Computed values

At the r2SCAN-L level, a neutral Hf_{Mn} center in Ga1 Hf2 Mn3 (space group R-3m, #166) (24-atom cell) shows an electronic DOS in a window of about ±0.4 eV centered on the Fermi energy of 0.888 states/eV per atom.